Computed values

| Compound | Symmetry | Theory | Absorption edge at α = 10 μm⁻¹ [eV] | Reflectivity at 589 nm [%] | 589 nm refractive index | Extinction coefficient at 589 nm | 193 nm refractive index | Extinction coefficient at 193 nm |
|---|---|---|---|---|---|---|---|---|
| Mg₂Cd₂ZnS₅ | Imm2, no. 44 | HSE06 | 4.306 | 14.43 | 2.225 | 0.000 | 2.974 | 1.146 |